Computed values

[r2SCAN meta-GGA] C49 Si2Ti, (021) surface plane: surface energy = 1.6 J/m2